Calculated properties

Nb8Pb (space group I4/mmm)
functional: HSE06 hybrid DFT
formation energy: 0.02 eV/atom

InAlP2 (space group P3m1)
functional: r2SCAN meta-GGA
formation energy: -0.52 eV/atom

CoPtCu6 (space group P-6m2)
functional: DFT (PBEsol)
formation energy: 0.06 eV/atom

Hf2CrSi2 (space group C2/m)
functional: SOGGA
remark: doubtful: it includes the strain energy of another functional's geometry
formation energy: -0.74 eV/atom

SnZnSe2 (space group P63mc)
functional: rev-vdW-DF2
formation energy: -0.42 eV/atom

PdSe (palladium(II) selenide) (space group R-3m)
functional: vdW-DF3-opt2
formation energy: -0.21 eV/atom

Rh4NiCu5 (space group P3m1)
functional: DFT (PBEsol)
formation energy: 0.08 eV/atom

ZnSiPAs (space group Cc)
functional: HSE06 hybrid DFT
formation energy: -0.33 eV/atom

Mo5Cr (space group C2/m)
functional: r2SCAN meta-GGA
formation energy: 0.10 eV/atom

PdIn2F5 (space group P4/mmm)
functional: OFR2
remark: doubtful: it includes the strain energy of another functional's geometry
formation energy: -1.45 eV/atom

Tl4IrS4 (space group C2/m)
functional: DFT (PBEsol)
formation energy: -0.24 eV/atom

C2GeSi (space group R3m)
functional: DFT (PBEsol)
formation energy: 0.39 eV/atom

Ga3PAs2 (space group C2/m), C2/m-ordered, unlike-pair fraction 50%
functional: BEEF-vdW
formation energy: 0.01 eV/atom

C18H16Cl2N4O2Se2 (space group P-1)
functional: r2SCAN+D3(BJ)
formation energy: -0.17 eV/atom

SrSiF6 (strontium hexafluorosilicate) (space group R-3)
functional: DFT (PBEsol)
formation energy: -3.60 eV/atom

Rb2AgNbO4 (space group I-42m)
functional: vdW-DF2
formation energy: -2.16 eV/atom